DFT results

Task: estimate the HSE result for orthorhombic InSc3O6 in Ibca.
Answer: E_form -3.19 eV per atom

Task: estimate the r²SCAN result for hexagonal Ga2ThSi2 in P6_3/mmc.
Answer: E_form -0.34 eV per atom